Simulation summary

Compound & System & Theory & Remark & Result \\
\hline
homogeneous gas reaction in which NiCl$_2$ oxidatively adds N$_2$H$_4$ to afford Ni(NH$_2$)$_2$Cl$_2$ & - & ωB97M-V//ωB97X-D3(BJ) & spin-contaminated & Eckart tunneling correction factor at 100 °C for the highest transition state on the triplet path 1; Eckart tunneling correction factor at 200 °C for the highest transition state on the triplet path 1; Eckart tunneling correction factor at 300 °C for the highest transition state on the triplet path 1; Eckart tunneling correction factor at 400 °C for the highest transition state on the triplet path 1 \\
gas-phase oxygen atom transfer reaction NiCl$_2$ + N$_2$O → NiOCl$_2$ + N$_2$ & - & ωB97M-V//ωB97X-D3(BJ) & - & Eckart tunneling factor at the highest transition state (100 °C, quintet path) 1.1; Eckart tunneling factor at the highest transition state (200 °C, quintet path) 1.1; Eckart tunneling factor at the highest transition state (300 °C, quintet path) 1; Eckart tunneling factor at the highest transition state (400 °C, quintet path) 1 \\
gas-phase reaction Rh(OH)$_2$F$_4$ + H$_2$O → Rh(OH)$_3$F$_3$ + HF & - & ωB97M-V//ωB97X-D3(BJ) & - & Eckart-barrier tunneling enhancement factor at the highest saddle point at 100 °C 1; Eckart-barrier tunneling enhancement factor at the highest saddle point at 200 °C 1; Eckart-barrier tunneling enhancement factor at the highest saddle point at 300 °C 1; Eckart-barrier tunneling enhancement factor at the highest saddle point at 400 °C 1 \\
reaction TaI$_5$(g) + Si$_2$Cl$_6$(g) → Ta(SiCl$_3$)I$_4$(g) + SiCl$_3$I(g) & - & ωB97M-V//ωB97X-D3(BJ) & - & Eckart-barrier tunneling enhancement factor at the highest saddle point at 100 °C 1; Eckart-barrier tunneling enhancement factor at the highest saddle point at 200 °C 1; Eckart-barrier tunneling enhancement factor at the highest saddle point at 300 °C 1; Eckart-barrier tunneling enhancement factor at the highest saddle point at 400 °C 1 \\
gas-phase reaction Pt(MeCp)(CH3)3 + TiCl$_4$ → Pt(MeCp)(CH3)2Cl + Ti(CH$_3$)Cl$_3$ & - & ωB97M-V//ωB97X-D3(BJ) & - & Eckart-barrier tunneling enhancement factor at the highest saddle point at 100 °C 1; Eckart-barrier tunneling enhancement factor at the highest saddle point at 200 °C 1; Eckart-barrier tunneling enhancement factor at the highest saddle point at 300 °C 1; Eckart-barrier tunneling enhancement factor at the highest saddle point at 400 °C 1 \\
the gas-phase protolysis Rh(CH2CHCH2)(CO)2 + HBr → RhBr(CO)2 + CH3CHCH2 & - & ωB97M-V//ωB97X-D3(BJ) & - & Eckart-barrier tunneling enhancement factor at the highest saddle point at 100 °C 2.1; Eckart-barrier tunneling enhancement factor at the highest saddle point at 200 °C 1.6; Eckart-barrier tunneling enhancement factor at the highest saddle point at 300 °C 1.4; Eckart-barrier tunneling enhancement factor at the highest saddle point at 400 °C 1.3 \\
gas-phase ligand exchange Hf(N(CH3)2)3Cp + Si2H6 → HfH(N(CH3)2)2Cp + CH3N(CH3)SiH2SiH3 & - & ωB97M-V//ωB97X-D3(BJ) & - & Eckart-barrier tunneling enhancement factor at the highest saddle point at 100 °C 1; Eckart-barrier tunneling enhancement factor at the highest saddle point at 200 °C 1; Eckart-barrier tunneling enhancement factor at the highest saddle point at 300 °C 1; Eckart-barrier tunneling enhancement factor at the highest saddle point at 400 °C 1 \\
gas-phase protolysis TaH2Cp2I + HI → TaHCp2I2 + H2 & - & ωB97M-V//ωB97X-D3(BJ) & - & Eckart-barrier tunneling enhancement factor at the highest saddle point at 100 °C 1; Eckart-barrier tunneling enhancement factor at the highest saddle point at 200 °C 1; Eckart-barrier tunneling enhancement factor at the highest saddle point at 300 °C 1; Eckart-barrier tunneling enhancement factor at the highest saddle point at 400 °C 1 \\
gas-phase ligand-exchange reaction SiH$_2$ClCH$_3$ + Al(CH$_3$)$_3$ → SiH$_2$(CH$_3$)$_2$ + Al(CH$_3$)$_2$Cl & - & ωB97M-V//ωB97X-D3(BJ) & - & Eckart-barrier tunneling enhancement factor at the highest saddle point at 100 °C 1.1; Eckart-barrier tunneling enhancement factor at the highest saddle point at 200 °C 1; Eckart-barrier tunneling enhancement factor at the highest saddle point at 300 °C 1; Eckart-barrier tunneling enhancement factor at the highest saddle point at 400 °C 1 \\
gas-phase reaction Si(NH$_2$)$_3$(OCH$_3$) + NH$_3$ → Si(NH$_2$)$_4$ + CH$_3$OH & - & ωB97M-V//ωB97X-D3(BJ) & - & Eckart-barrier tunneling enhancement factor at the highest saddle point at 100 °C 1.9; Eckart-barrier tunneling enhancement factor at the highest saddle point at 200 °C 1.5; Eckart-barrier tunneling enhancement factor at the highest saddle point at 300 °C 1.3; Eckart-barrier tunneling enhancement factor at the highest saddle point at 400 °C 1.2 \\
gas-phase ligand exchange Ir(Me-amd)(CO)2 + AlH3 → IrH(CO)2 + AlH2(Me-amd) & Me-amd: N,N'-dimethylacetamidinate & ωB97M-V//ωB97X-D3(BJ) & - & Eckart-barrier tunneling enhancement factor at the highest saddle point at 100 °C 1; Eckart-barrier tunneling enhancement factor at the highest saddle point at 200 °C 1; Eckart-barrier tunneling enhancement factor at the highest saddle point at 300 °C 1; Eckart-barrier tunneling enhancement factor at the highest saddle point at 400 °C 1 \\
the gas-phase ligand exchange SiBr4 + SiH(CH3)3 → SiHBr3 + SiBr(CH3)3 & - & ωB97M-V//ωB97X-D3(BJ) & - & Eckart-barrier tunneling enhancement factor at the highest saddle point at 100 °C 1; Eckart-barrier tunneling enhancement factor at the highest saddle point at 200 °C 1; Eckart-barrier tunneling enhancement factor at the highest saddle point at 300 °C 1; Eckart-barrier tunneling enhancement factor at the highest saddle point at 400 °C 1 \\
gas-phase ligand-exchange reaction TaH$_3$Cl$_2$ + SiH$_4$ → TaH$_4$Cl + SiH$_3$Cl & - & ωB97M-V//ωB97X-D3(BJ) & - & Eckart-barrier tunneling enhancement factor at the highest saddle point at 100 °C 1; Eckart-barrier tunneling enhancement factor at the highest saddle point at 200 °C 1; Eckart-barrier tunneling enhancement factor at the highest saddle point at 300 °C 1; Eckart-barrier tunneling enhancement factor at the highest saddle point at 400 °C 1 \\
the gas-phase protolysis Mo(CH3O)Cl3 + CH3OH → Mo(CH3O)2Cl2 + HCl & - & ωB97M-V//ωB97X-D3(BJ) & - & Eckart-barrier tunneling enhancement factor at the highest saddle point at 100 °C 1; Eckart-barrier tunneling enhancement factor at the highest saddle point at 200 °C 1; Eckart-barrier tunneling enhancement factor at the highest saddle point at 300 °C 1; Eckart-barrier tunneling enhancement factor at the highest saddle point at 400 °C 1 \\
the gas-phase ligand exchange Sn(N(CH3)2)4 + Al(CH3)3 → Sn(N(CH3)2)3(CH3) + Al(N(CH3)2)(CH3)2 & - & ωB97M-V//ωB97X-D3(BJ) & - & Eckart-barrier tunneling enhancement factor at the highest saddle point at 100 °C 1; Eckart-barrier tunneling enhancement factor at the highest saddle point at 200 °C 1; Eckart-barrier tunneling enhancement factor at the highest saddle point at 300 °C 1; Eckart-barrier tunneling enhancement factor at the highest saddle point at 400 °C 1 \\
the gas-phase abstraction Al(CH3CH(CH3)O)(CH3)2 + O → Al(CH3CH(CH3)O)(CH2)(CH3) + OH & - & ωB97M-V//ωB97X-D3(BJ) & - & Eckart-barrier tunneling enhancement factor at the highest saddle point at 100 °C 1; Eckart-barrier tunneling enhancement factor at the highest saddle point at 200 °C 1; Eckart-barrier tunneling enhancement factor at the highest saddle point at 300 °C 1; Eckart-barrier tunneling enhancement factor at the highest saddle point at 400 °C 1 \\